ZnInGaO4 in R3m, Zn-site Ca (Ca_Zn), ordered cell, neutral defect density 1e20 cm⁻³
functional: PBEsol (partly with r2SCAN force constants) + T-matrix and Boltzmann transport
remark: the same calculation in r2SCAN missed its lab check; the real, disordered material conducts heat much less well
mode-averaged phonon-defect scattering rate at 0.5 THz with only the interatomic force constants (IFCs) perturbed: 0.037 ns⁻¹
mode-averaged phonon-defect scattering rate at 1 THz with only the interatomic force constants (IFCs) perturbed: 0.63 ns⁻¹
mode-averaged phonon-defect scattering rate at 1.5 THz with only the interatomic force constants (IFCs) perturbed: 5.3 ns⁻¹